Computed values

We ran HSE06 on ordered ZnSe0.5S0.5 [R3m] and found that its lattice parameter a is 3.929 Å, its lattice constant c is 19.27 Å, its density is 4.673 g/cm³, its mean nearest-neighbor separation is 2.377 Å and its mean S–neighbor distance (4 nearest neighbors) is 2.373 Å.
When the (100) surface of Sc2InN3 [Pmmn] (9.6 Å film) is calculated with HSE12 (remark: doubtful: it includes the strain energy of another functional's geometry), the γ_surf is 2.56 J m⁻².